Simulation summary

[r2SCAN molecular dynamics] initially bare Cu(111), then modified (added H: 9.1 per nm²), recoil ejection of H from the surface, kick along the outward normal to the H atom, which has 3 H-Cu bonds to the surface and is outermost, 0.66 nm² cell at 0 K, one trajectory after a recoil of 2.72 eV: net upward shift of the hydrogen atom 2.44 fs into the trajectory = 0.54 angstrom, net upward shift of the hydrogen atom 5.41 fs into the trajectory = 1.06 angstrom, net upward shift of the hydrogen atom 9.9 fs into the trajectory = 1.58 angstrom, net upward shift of the hydrogen atom 15.67 fs into the trajectory = 2.01 angstrom
[r2SCAN molecular dynamics] H/Si(111) (initially one H atop each surface Si) with 1.7 × 10¹⁴ cm⁻² of added HCl, recoil ejection of H from the surface, 4.131 eV H recoil perpendicular to and away from the surface, outermost site, 1 H–Si surface bond, cell area 1.15 nm², 0 K, one run: net upward shift of the hydrogen atom 1.98 fs into the trajectory = 0.54 angstrom, net upward shift of the hydrogen atom 4.34 fs into the trajectory = 1.06 angstrom, net upward shift of the hydrogen atom 7.51 fs into the trajectory = 1.55 angstrom, net upward shift of the hydrogen atom 11.71 fs into the trajectory = 2.00 angstrom, net upward shift of the hydrogen atom 18.8 fs into the trajectory = 2.54 angstrom